Simulation summary

We ran r2SCAN on N_O in low-density a-InGaZnO4 (5.24 g/cm³) (original O-site coordination: 1 Zn + 2 In at 2.00, 2.04 and 2.05 Å, respectively) (remark: a learned potential made the glass; not checked against measurements, and a related check on crystals missed; the RPA puts such levels lower in energy; one site in one model) and found that its transition level below conduction band (+1/-1) is 0.52 eV.